Computed values

| Crystal | Symmetry | Case | Method | Remark | Result |
|---|---|---|---|---|---|
| double perovskite barium indium tantalate | - | - | DFT-r2SCAN | - | self-trapped hole level depth 1.43 eV; STH binding energy 0.40 eV |
| V<sub>3</sub>Mn<sub>3</sub>Si<sub>2</sub> | No. 155 | no spin | DFT-r2SCAN | - | enthalpy of formation -0.39 eV per atom |
| (110) V<sub>4</sub>W<sub>3</sub> surface | No. 139 | - | the study of adsorption in HSE06+D4 (starting from r2SCAN's structures) | - | HSE06+D4 adsorption energy of oxygen -2.612 eV |
| (10-10) wurtzite gallium phosphide surface | - | - | the study of adsorption in HSE06+D4 (starting from r2SCAN's structures) | - | HSE06+D4 adsorption energy of hydrogen 0.29 eV |
| TiAu<sub>3</sub> | No. 59 | - | DFT-r2SCAN | - | modulus of rigidity 53 GPa; Young's modulus 142 GPa |
| ZnGeTeO6 | P-31c | (11-22) surface | DFT-r2SCAN | - | surface formation energy 1.03 J m⁻² |
| (10-1) NiGeSb surface | No. 14 | no spin | DFT-r2SCAN | - | surface formation energy 0.83 J m⁻² |
| Hf7RuO16 | R-3m | - | r2SCAN0 | - | maximum local magnetic moment 1.38 μ_B; magnetization 0.09 T |
| zinc metagermanate ilmenite | - | - | DFT-r2SCAN | - | m<sub>e</sub>* 0.25 m_e |
| YAl7N8 | Cm | Mn on Y's site | the study of a defect (r2SCAN, along one configuration coordinate) | - | defect luminescence FWHM at 300 K 0.57 eV; Huang-Rhys factor of the defect 9.3 |
| Y<sub>7</sub>Mn<sub>8</sub>ScTe<sub>8</sub>O<sub>48</sub> | No. 2 | - | r2SCAN+U | - | cell volume per atom 12.3 Å³ per atom |
| RuTaO<sub>4</sub> | No. 12 | - | DFT-r2SCAN | - | modulus of rigidity 83 GPa; Young's modulus 223 GPa |
| NaTaO3 | C2/m | (001) surface | r2SCAN+rVV10 | - | electron affinity (semilocal DFT) 1.72 eV; VBM depth below vacuum (semi-local functional) 5.94 eV |
| La4Sb2Te | I-42d | (001) surface | DFT-r2SCAN | - | adsorption energy of intact H<sub>2</sub> (r²SCAN) -0.19 eV |
| (001) SrScPt surface | No. 129 | - | r2SCAN+rVV10 | - | work function 2.35 eV |
| Sr<sub>4</sub>Mg<sub>3</sub>Ga<sub>5</sub> | No. 194 | - | r2SCAN+rVV10 | - | net magnetization 0.00 μB/atom |
| CaB<sub>2</sub>N<sub>2</sub>H<sub>10</sub> (calcium amidoborane) | No. 5 | - | r2SCAN+rVV10 | - | theoretical minimum vertical gap of the isolated monolayer minus its band gap 0.56 eV; monolayer ionization potential 5.54 eV; ΔE<sub>vac</sub> across an isolated layer 0.00 eV; theoretical ΔE<sub>g</sub> (free-standing 1L − bulk) 0.30 eV; isolated-layer net areal moment density m/A 0 μB per nm² |
| CsErFeSe<sub>3</sub> | No. 63 | - | DFT-r2SCAN | 4f moments left out | net magnetization 0.00 μB/atom |
| ScZr<sub>8</sub>Nb<sub>7</sub>C<sub>16</sub> | No. 2 | - | DFT-PBEsol | - | bulk elastic modulus 269 GPa |
| InTeS | P21/c | (110) surface | band alignment in G0W0 (on r2SCAN's bands) | - | ionization energy (G0W0) 5.75 eV; G0W0 electron affinity of the most stable surface 5.05 eV |
| LaCoGe | No. 129 | - | DFT-r2SCAN | - | modulus of rigidity 35 GPa; Young's modulus 87 GPa |
| Sn<sub>7</sub>MoO<sub>16</sub> | No. 5 | - | DFT-PBEsol | - | density ρ 6.86 g/cm3; decomposition energy ΔE<sub>d</sub> (compound minus competing phases) 58 meV/atom; density of states at the Fermi energy 0.14 per eV per atom |
| (0001) LiHg<sub>3</sub> surface | No. 194 | - | DFT-r2SCAN | - | surface formation energy 0.42 J m⁻² |
| Rh<sub>4</sub>SiAs<sub>3</sub> | No. 6 | - | DFT-r2SCAN | - | modulus of rigidity 77 GPa; Young's modulus 203 GPa |